Simulation summary

crystal & system & method & remark & result \\
\hline
amorphous SiO2 with 4.1 OH per nm² & reaction O-[C5H13O2Si]* + MoO2Cl2 → O-MoOCl2(O[C5H13O2Si])* at a full inhibitor layer of trimethoxy(propyl)silane (bound by Si(nPr)(OMe)3 + H* → SiC5H13O2* + CH4O; 2.8 per nm²), 1.45 nm² cell, gas at 10 Pa & transition-state theory on HSE06-D3(BJ)//r²SCAN+rVV10 & not checked against measurements; one patch of a glass that a learned potential made; the product can fall back, so it assumes a further step that takes 1 s; the slab has a lower form; with estimated vibrations & log10(net TOF / s⁻¹) at 250 °C, without competing reactions -10.9; log10(net TOF / s⁻¹) at 400 °C, without competing reactions -11.7; log10(net TOF / s⁻¹) at 550 °C, without competing reactions -12.2 \\
bare Ru(0001) & reaction HfCpCl3 → Hf(C5H5)Cl2* + Cl* (HfCpCl3 = trichloro(cyclopentadienyl)hafnium) at a full inhibitor layer of acetic acid (bound by AcOH → C2H3O2* + ½ H2; 7.6 per nm²), less one molecule per cell,, 1.57 nm² cell, gas at 10 Pa & transition-state theory on optB88-vdW//r²SCAN+rVV10 & not checked against measurements; from a constrained structure, not a true saddle; the final products' energy is unknown; the inhibitors move aside, over an unknown barrier; with estimated vibrations & log10(net TOF / s⁻¹) at 150 °C, without competing reactions -33.1; log10(net TOF / s⁻¹) at 250 °C, without competing reactions -27.2; log10(net TOF / s⁻¹) at 350 °C, without competing reactions -23.1 \\
non-crystalline Si3N4 with 4.3 surface NH2 and 4.3 surface NH per square nanometer & reaction N-H* + Ru(tmm)(CO)3 → N-Ru(CO)3(tmm·H)* (Ru(tmm)(CO)3 = tricarbonyl(trimethylenemethane)ruthenium) at a full inhibitor layer of methanesulfonic acid (bound by MeSO3H + NH2* → CH3SO3* + NH3; 3.4 per nm²), less one molecule per cell,, 1.16 nm² cell, gas at 10 Pa & transition-state theory on r²SCAN+rVV10 & not checked against measurements; its edge-sharing tetrahedra may be unusually reactive; one patch of a glass that a learned potential made; the product can fall back, so it assumes a further step that takes 1 s; the slab has a lower form; with estimated vibrations & log10(net TOF / s⁻¹) at 150 °C, without competing reactions -22.1; log10(net TOF / s⁻¹) at 250 °C, without competing reactions -20.4; log10(net TOF / s⁻¹) at 350 °C, without competing reactions -19.3 \\